Simulation summary

crystal  space group  case  theory  remark  result
Ti₃C₂Ta  P6₃/mmc, No. 194  -  SevenNet-0 (machine-learned potential)  -  V/N 13 Å3/atom
WGa₂  R3̄m, No. 166  -  PBEsol  -  incompressibility 149 GPa
SnSiO₄  I4̄, No. 82  -  r²SCAN  without LO-TO splitting  highest Γ-point phonon frequency 970 cm^-1
Bi₂O₂Te  I4/mmm, No. 139  -  MN12-L  -  computed band gap 0.0 eV
2H-WS₂  P6₃/mmc, No. 194  +3% uniaxial strain along [11-20], other dimensions held  optB88-vdW  -  elastic strain energy 11.49 meV/atom; uniaxial tensile stress (negative in compression) 6.400 GPa
GeCl₃  R3̄, No. 148  -  optB88-vdW  -  wavenumber of the lowest-lying optical phonon at the Brillouin zone centre (negative if imaginary) 38.90 cm^-1
Sc₂AgF₈  C2/m, No. 12  -  optB88-vdW  -  ΔE_f -3.4 eV/atom
AgBS₂  I4̄2d, No. 122  -2% biaxial strain in the (001) plane  PBEsol+D3(BJ)  -  computed band gap 1.9 eV